DFT results

GaNaTeO5 (space group C2/c, #15) by r2SCAN with spin–orbit coupling → valence spin splitting 0.00 meV, valence spin splitting coefficient α 0.00 eV Å, conduction spin splitting 0.00 meV, conduction spin splitting coefficient α 0.00 eV Å
C14H21NO2S (space group P1) by r2SCAN with spin–orbit coupling → valence spin splitting 0.00 meV, conduction spin splitting 0.00 meV
MgRb6Br8 (space group Fm-3m, #225) by r2SCAN with spin–orbit coupling → valence spin splitting 0.00 meV, valence spin splitting coefficient α 0.00 eV Å, conduction spin splitting 0.00 meV, conduction spin splitting coefficient α 0.00 eV Å
bayerite (AlO3H3) by r2SCAN with spin–orbit coupling → valence spin splitting 0.00 meV, valence spin splitting coefficient α 0.00 eV Å, conduction spin splitting 0.00 meV, conduction spin splitting coefficient α 0.00 eV Å
Cu3Ta7O19 (space group P63/m) by r2SCAN with spin–orbit coupling → valence spin splitting 0.00 meV, valence spin splitting coefficient α 0.00 eV Å, conduction spin splitting 0.00 meV, conduction spin splitting coefficient α 0.00 eV Å
InNaCs2I6 (space group Fm-3m, #225) by r2SCAN with spin–orbit coupling → valence spin splitting 0.00 meV, valence spin splitting coefficient α 0.00 eV Å, conduction spin splitting 0.00 meV, conduction spin splitting coefficient α 0.00 eV Å
LiAgBr2 (space group P3m1) by r2SCAN with spin–orbit coupling → valence spin splitting 0.00 meV, conduction spin splitting 0.00 meV, conduction spin splitting coefficient α 0.07 eV Å
C7H6O4 (space group P-1, #2) by r2SCAN with spin–orbit coupling → valence spin splitting 0.00 meV, valence spin splitting coefficient α 0.00 eV Å, conduction spin splitting 0.00 meV, conduction spin splitting coefficient α 0.00 eV Å
C32H28CaO14PbS4 (space group C2/m) by r2SCAN with spin–orbit coupling → valence spin splitting 0.00 meV, valence spin splitting coefficient α 0.00 eV Å, conduction spin splitting 0.00 meV, conduction spin splitting coefficient α 0.00 eV Å
SnAg2SrF8 (space group P2/m, #10) by r2SCAN with spin–orbit coupling → valence spin splitting 0.00 meV, valence spin splitting coefficient α 0.00 eV Å, conduction spin splitting 0.00 meV, conduction spin splitting coefficient α 0.00 eV Å
AuBiTl2Br6 (space group P1, #1) by r2SCAN with spin–orbit coupling → valence spin splitting 65 meV, conduction spin splitting 78 meV, conduction spin splitting coefficient α 0.41 eV Å
Pb3GaCl7 (space group C2/m) by r2SCAN with spin–orbit coupling → valence spin splitting 0.00 meV, valence spin splitting coefficient α 0.00 eV Å, conduction spin splitting 0.00 meV, conduction spin splitting coefficient α 0.00 eV Å
In2Ca3As4 (space group C2/c, #15) by r2SCAN with spin–orbit coupling → valence spin splitting 0.00 meV, valence spin splitting coefficient α 0.00 eV Å, conduction spin splitting 0.00 meV, conduction spin splitting coefficient α 0.00 eV Å
C8H30N4O12P4 (space group P-1) by r2SCAN with spin–orbit coupling → valence spin splitting 0.00 meV, valence spin splitting coefficient α 0.00 eV Å, conduction spin splitting 0.00 meV, conduction spin splitting coefficient α 0.00 eV Å
C4HCl2NO2 (space group P21/c, #14) by r2SCAN with spin–orbit coupling → valence spin splitting 0.00 meV, valence spin splitting coefficient α 0.00 eV Å, conduction spin splitting 0.00 meV, conduction spin splitting coefficient α 0.00 eV Å
LiRb2GeBr5 (space group Cmc21, #36) by r2SCAN with spin–orbit coupling → valence spin splitting 4 meV, conduction spin splitting 0.00 meV
CdHgGeO4 (space group Cmcm, #63) by r2SCAN with spin–orbit coupling → valence spin splitting 0.00 meV, valence spin splitting coefficient α 0.00 eV Å, conduction spin splitting 0.00 meV, conduction spin splitting coefficient α 0.00 eV Å
Ag5IF4 (space group C2/m) by r2SCAN with spin–orbit coupling → valence spin splitting 0.00 meV, valence spin splitting coefficient α 0.00 eV Å, conduction spin splitting 0.00 meV, conduction spin splitting coefficient α 0.00 eV Å
C14H11IN2S (space group P-1, #2) by r2SCAN with spin–orbit coupling → valence spin splitting 0.00 meV, valence spin splitting coefficient α 0.00 eV Å, conduction spin splitting 0.00 meV, conduction spin splitting coefficient α 0.00 eV Å
La3Ca2Sb3O14 (space group R-3m, #166) by r2SCAN with spin–orbit coupling → valence spin splitting 0.00 meV, valence spin splitting coefficient α 0.00 eV Å, conduction spin splitting 0.00 meV, conduction spin splitting coefficient α 0.00 eV Å
CdHf2TeO8 (space group Cmmm) by r2SCAN with spin–orbit coupling → valence spin splitting 0.00 meV, valence spin splitting coefficient α 0.00 eV Å, conduction spin splitting 0.00 meV, conduction spin splitting coefficient α 0.00 eV Å
CdY2Cl8 (space group C2/m, #12) by r2SCAN with spin–orbit coupling → valence spin splitting 0.00 meV, valence spin splitting coefficient α 0.00 eV Å, conduction spin splitting 0.00 meV, conduction spin splitting coefficient α 0.00 eV Å
Bi4Ag3La3 (space group I-43d, #220) by r2SCAN with spin–orbit coupling → valence spin splitting 8 meV, conduction spin splitting 12 meV
Ge3PO4F3 (space group P1, #1) by r2SCAN with spin–orbit coupling → valence spin splitting 0.00 meV, conduction spin splitting 3 meV, conduction spin splitting coefficient α 0.06 eV Å